{"compound": "surface reaction Al(CH3CH(CH2)CH3)2(ads) + RuF5(ads) → Al(CH3CH(CH2)CH3)2F(ads) + RuF4(ads) on Al-terminated RuAl(100)", "method": "harmonic transition-state theory on RPBE//rev-vdW-DF2", "remark": "only an estimate, as no saddle converged", "log10(k_rev/s⁻¹) at 300 °C, per site at unit coverages": -9.9}
{"compound": "the reaction NH* → H* + N* on Al/Cu-terminated θ-CuAl2(101)", "method": "harmonic transition-state theory on RPBE//rev-vdW-DF2", "remark": "the surface itself rearranges", "log10(k_rev/s⁻¹) at 300 °C, per site at unit coverages": 2.9}
{"compound": "loss of one H from BH2OC(CF3)(CHC(CF3)(O))* to form BHOC(CF3)(CHC(CF3)(O))* and H* on rhodium (100)", "method": "harmonic transition-state theory on optB88-vdW//rev-vdW-DF2", "remark": "the same calculation in rev-vdW-DF2 missed its lab check on barriers", "log10(k_rev/s⁻¹) at 300 °C, per site at unit coverages": 9.3, "log10 γ at 300 °C, γ = reaction probability per gas-surface collision": 0.0}
{"compound": "reaction Ir(EtCp)(cod)* → Ir(cyclo[C(CHCH3)CHCHCHCH])(cod)* + H* on Ir(111)", "system": "cod: 1,5-cyclooctadiene", "method": "harmonic transition-state theory on RPBE//rev-vdW-DF2", "remark": "an adsorbate's ring lies on the surface, and has nearly left its metal", "log10(k_rev/s⁻¹) at 300 °C, per site at unit coverages": -5.6}
{"compound": "SiHCl3* dissociation into SiCl3* and H* on the Si-terminated (112) surface of tetragonal MoSi2 with 16.9 preadsorbed F atoms per nm²", "system": "lateral cell area: 1.24 nm²", "method": "harmonic transition-state theory on RPBE//rev-vdW-DF2", "remark": "the surface itself rearranges; the layer rearranges into a higher form than its reference, and a lower one may exist; the layer has a lower arrangement that the search missed; may include a further rebuilding of the surface; further bonds break past the saddle", "log10(k_rev/s⁻¹) at 300 °C, per site at unit coverages": -7.7}
{"compound": "the reaction SiBr2I2* → SiBrI2* + Br* on Si-terminated HfSi(210) (axes b < c < a)", "method": "harmonic transition-state theory on r2SCAN+rVV10//rev-vdW-DF2", "remark": "the same calculation in rev-vdW-DF2 missed its lab check on barriers; it probably has a faster way to split", "log10(k_rev/s⁻¹) at 300 °C, per site at unit coverages": 5.5, "log10 γ at 300 °C, γ = reaction probability per gas-surface collision": 0.0}
{"compound": "reaction Ru(tmm)(CO)3* + O* → Ru(CO)3* + CH2C(CH2)CH2O* on Ru(10-11)", "system": "tmm: trimethylenemethane", "method": "harmonic transition-state theory on optB88-vdW//rev-vdW-DF2", "remark": "the same calculation in rev-vdW-DF2 missed its lab check on barriers; a ligand is bound by another atom than usual; only an estimate, as no saddle converged", "log10(k_rev/s⁻¹) at 300 °C, per site at unit coverages": 3.0}
{"compound": "the reaction [CH3][N]1[SiH]2[N]([CH3])[C]12[CH3]* → [CH3][N]1[Si]2[N]([CH3])[C]12[CH3]* + H* on Ni/Si-terminated NiSi(010) (axes b < a < c)", "method": "harmonic transition-state theory on RPBE//rev-vdW-DF2", "remark": "it probably has a faster way to split", "log10(k_rev/s⁻¹) at 300 °C, per site at unit coverages": 3.5, "log10 γ at 300 °C, γ = reaction probability per gas-surface collision": 0.0}
{"compound": "dissociation of Mo(NH3)P(PF3)* into MoP(PF3)* and NH3* on Mo/N-terminated β-Mo2N(001)", "method": "harmonic transition-state theory on rev-vdW-DF2", "remark": "this method missed its lab check on barriers; the program warned about an electronic state", "log10(k_rev/s⁻¹) at 300 °C, per site at unit coverages": 7.8}
{"compound": "SiH2I2(ads) → SiHI2(ads) + H(ads) on Mo3Si(110) (Si termination, Si precoverage 8.9 nm⁻²)", "system": "lateral cell area: 1.35 nm²", "method": "harmonic transition-state theory on RPBE//rev-vdW-DF2", "remark": "an adsorbed state may be short-lived; DFT didn't follow the whole path", "log10(k_rev/s⁻¹) at 300 °C, per site at unit coverages": 3.7}
{"compound": "CH3OH* + Cl* → CH3O* + HCl* on Mo(110) (8.9 Cl/nm² precoverage)", "system": "lateral cell area: 1.12 nm²", "method": "harmonic transition-state theory on rev-vdW-DF2", "remark": "this method missed its lab check on clean surfaces' barriers; the layer rearranges into a higher form than its reference, and a lower one may exist; the saddle has no imaginary mode on a rigid slab", "log10(k_rev/s⁻¹) at 300 °C, per site at unit coverages": 3.8}
{"compound": "reaction Hf(NH3)CpCl3* → Hf(NH2)CpCl3* + H* on Hf/N-terminated HfN(100)", "method": "harmonic transition-state theory on rev-vdW-DF2", "remark": "this method missed its lab check on barriers; the barrier may be far too high, as the path may not begin at the reactant's lowest pose", "log10(k_rev/s⁻¹) at 300 °C, per site at unit coverages": -9.5}
{"compound": "the reaction HCHO* → CH2* + O* on Si/Ti-terminated Ti5Si3(0001)", "method": "harmonic transition-state theory on rev-vdW-DF2", "remark": "this method missed its lab check on barriers; the program warned about an electronic state; an adsorbed atom has sunk below the surface", "log10(k_rev/s⁻¹) at 300 °C, per site at unit coverages": -16.5}
{"compound": "SiCl4* dissociation to SiCl3* + Cl* over Cl-precovered (4.8 nm⁻²), Si-terminated tetragonal WSi2(112)", "system": "lateral cell area: 1.24 nm²", "method": "harmonic transition-state theory on optB88-vdW//rev-vdW-DF2", "remark": "the same calculation in rev-vdW-DF2 missed its lab check on clean surfaces' barriers; the surface itself rearranges; the layer rearranges into a higher form than its reference, and a lower one may exist; the barrier may be too high, as the path starts above the reactants' lowest state", "log10(k_rev/s⁻¹) at 300 °C, per site at unit coverages": -3.6}
{"compound": "cyclo[C(CCH3)CHCHCHCH]* → cyclo[C(CCH2)CHCHCHCH]* + H* on Co/Si-terminated CoSi2(110)", "method": "harmonic transition-state theory on RPBE//rev-vdW-DF2", "log10(k_rev/s⁻¹) at 300 °C, per site at unit coverages": 10.8}
{"compound": "surface reaction Al(CH3)3Cl(ads) + TiCl3(ads) → Al(CH3)2Cl(ads) + Ti(CH3)Cl3(ads) on Al-terminated Al3Ti(110)", "method": "harmonic transition-state theory on optB88-vdW//rev-vdW-DF2", "remark": "the same calculation in rev-vdW-DF2 missed its lab check on barriers; an adsorbate has partly split; the path's real top is probably higher; only an estimate, as no saddle converged", "log10(k_rev/s⁻¹) at 300 °C, per site at unit coverages": 8.9}
{"compound": "the reaction Al(CH3CH(CH2)CH3)2(Cp)* → Al(CH3CH(CH2)CH3)2* + (Cp)* on Al-terminated NiAl(100)", "method": "harmonic transition-state theory on rev-vdW-DF2", "remark": "this method missed its lab check on barriers; the barrier may be far too high, as the path may not begin at the reactant's lowest pose; the path may not begin at the reactant's pose", "log10(k_rev/s⁻¹) at 300 °C, per site at unit coverages": -4.2, "log10 γ at 300 °C, γ = reaction probability per gas-surface collision": 0.0}
{"compound": "the reaction N(CH3)2* → CH3NCH2* + H* on Si-terminated NbSi2(10-12) precovered with 5.9 N per nm²", "system": "1.53 nm² cell", "method": "harmonic transition-state theory on r2SCAN+rVV10//rev-vdW-DF2", "remark": "the same calculation in rev-vdW-DF2 missed its lab check on clean surfaces' barriers; the surface itself rearranges; the layer rearranges into a lower form than its reference; the layer has a lower arrangement that the search missed; the barrier may be too low, as DFT didn't follow the whole path", "log10(k_rev/s⁻¹) at 300 °C, per site at unit coverages": -0.1}